Calculated properties

B3LYP-D4/C-PCM with no outer waters gives aqueous [Ce(C10H12N2O8)(H2O)2] (distorted dodecahedral, singlet, ligand bound by 2 amine N and 4 carboxyl O; ligand, in any protonation state: ethylenediaminetetraacetate) a maximum harmonic vibrational wavenumber of 3825 1/cm.

HSE06 predicts that Mn substituting for Ti in antiferrodistortive SrTiO$_3$ (spin magnetic moments of 3 and 4 μB in charge states 0 and -1, respectively) (remark: depends on the cell's size; may include a distortion of the host itself) has a ΔQ (0/-1) of 2.32 amu^½ Å and a largest shift in atomic position between the relaxed 0 and -1 charge states of 0.23 Å.

PBEsol on HSE06 geometries gives a pair made of O substituting for As and Si substituting for Ga in cubic GaAs (charge +1, spin 1/2, about C1 symmetry, nucleus: Ga with 3 As at 2.40 to 2.42 Å, 4.14 Å from the atom with the most spin) (remark: this charge is never the stable one; the isotropic part lacks core polarization) an isotropic hyperfine parameter a(⁶⁹Ga) of 55.8 MHz and a dipolar hyperfine coupling T(⁶⁹Ga) (A∥ = A$_{iso}$ + 2T) of 20.2 MHz.

LAK on r2SCAN geometries gives a Ga atom (bonded to 4 O; 2.97 Å from the defect) at interstitial H (charge -1; as H on metal; nearest metals Ga at 1.6 Å, Ga at 2.1 Å, In at 2.9 Å, Ga at 3.0 Å and Ga at 3.0 Å) in In-Ga-O in the amorphous phase (In:Ga at. ratio 1:5) (remark: such values missed their lab check; a learned potential made the glass; usually not the lowest form at this charge; the sign means little, as η is near 1) a ⁷¹Ga quadrupolar coupling constant C_Q of -10.8 MHz.